tetragonal intermetallic Ba₅SrLa₂Zn₈ (I4/mmm, no. 139) by r²SCAN → energy of formation -0.20 eV/atom
Zn4S2SeTe (P4/mmm) by WC (remark: doubtful: it includes the strain energy of another functional's geometry) → energy of formation -0.38 eV/atom
orthorhombic Ni₅PtSi₃ (nickel platinum silicide) (Amm2, no. 38) by GGA-PBEsol (remark: doubtful: it relaxed to a cell whose proportions differ from the given one's by over 8%) → energy of formation -0.60 eV/atom
monoclinic MoSn₂S₅Se (Cm, no. 8) by r2SCAN+rVV10 → energy of formation -0.54 eV/atom